crystal  symmetry  case  theory  remark  result
CrO6OsSr2  P-3m1, No. 164  -  r2SCAN+U  -  volume per atom 12.3 Å^3/atom
In2SiS5  Cmc21  -  r2SCAN+rVV10  -  volume per atom 24.2 Å^3/atom
Mn2FeMoO6  R3  -  r2SCAN+U  the magnetic order is undecided  net magnetic moment μ 0.60 μB per atom
Cu2Se5Ta2  P312, No. 149  -  r2SCAN+rVV10  -  theoretical density 8.18 g cm⁻³; decomposition energy (negative if stable) 72 meV/atom; cohesive energy per atom 4.92 eV per atom; electronic DOS g(EF) 0.47 per eV per atom
CoHf2Mn3  R-3m, No. 166  -  r²SCAN  the magnetic order is undecided  net magnetic moment μ 1.33 μB per atom
O2Zr3  Ama2, No. 40  -  r²SCAN  -  volume per atom 15.2 Å^3/atom
Mn3Nb3Si2Zn  P-62m, No. 189  -  r²SCAN  -  volume per atom 14.9 Å^3/atom
CaFe2Ge2  C2/m, No. 12  double counting: fixed, bands: r2scan, kelvin: 600  r2SCAN+DMFT at 600 K with a fixed double counting  -  percentage of magnetic-ion-derived states at the poorer edge of the DMFT gap Eg, reported as 0 if Eg is zero or set by a wide band 0.00 %
MgSe (magnesium selenide)  P4222, No. 93  -  r²SCAN  -  volume per atom 28.2 Å^3/atom
AgSSbTe  Pnma, No. 62  -  vdW-DF3-opt2  -  decomposition energy (negative if stable) 57 meV/atom
La2FeS4  P21/c  -  r2SCAN+rVV10  -  formation energy -1.90 eV per atom
CrTh2N3  Immm  -  r²SCAN  -  bulk modulus B 198 GPa